First-principles data

formula & space group & system & method & remark & surface energy [J/m²] \\
\hline
RaN₂(010) surface & #15 & d_slab = 4.5 Å & GGA-PBEsol & - & 0.68 \\
alpha-FeSi₂(101) surface & - & d_slab = 7.1 Å & r²SCAN & - & 1.75 \\
ZrNi₂Sn(10-10) surface & #194 & d_slab = 11.0 Å & GGA-PBEsol & - & 2.32 \\
Ca2SnTe3 & P-3m1 & (10-10) surface, 11.6 Å film & PET-OMat-S (machine-learned potential) & - & 0.58 \\
Ti5Ru4Al & P4/mmm & (110) surface, 8.7 Å film & PET-MAD-S 1.6 (machine-learned potential) & - & 2.41 \\
Ti₅IrGa₂(100) surface & #139 & d_slab = 11.3 Å & MS1 & doubtful: it includes the strain energy of another functional's geometry & 1.97 \\
Pb₃S₂Se(010) surface & #11 & d_slab = 8.4 Å & r²SCAN & - & 0.28 \\
Sc2Pd2Ga & Immm & (100) surface, 8.5 Å film & vdW-DF3-opt1 & doubtful: it includes the strain energy of another functional's geometry & 1.64 \\
NiSn6Bi & C2/m & (110) surface, 3.4 Å film & HISS & doubtful: it includes the strain energy of another functional's geometry & 0.65 \\
Ag2Al & C2/c & (001) surface, 6.9 Å film & PET-OMAD-S (machine-learned potential) & - & 0.93 \\
LaRh₂SbAs(100) surface & #129 & d_slab = 4.4 Å & MS1 & doubtful: it includes the strain energy of another functional's geometry & 1.00 \\
AuInSn & F-43m & (110) surface, 11.7 Å film & PBEsol+D3(BJ) & doubtful: it includes the strain energy of another functional's geometry & 1.03 \\
W6Mo & I4/mmm & (100) surface, 6.3 Å film & r²SCAN & doubtful: the cells may differ in a second way, such as a distortion that only some of them made, so their differences needn't come from the stated change & 4.19 \\
Pb₂SO₄F₂(001) surface & #15 & d_slab = 16.4 Å & GGA-PBEsol & - & 0.29 \\
hexagonal C40 TiSi₂(11-20) surface & - & d_slab = 8.6 Å & LDA & doubtful: it includes the strain energy of another functional's geometry & 2.11 \\
Ti2Sn & I4/mmm & (001) surface, 13.5 Å film & vdW-DF2 & doubtful: it includes the strain energy of another functional's geometry & 2.56 \\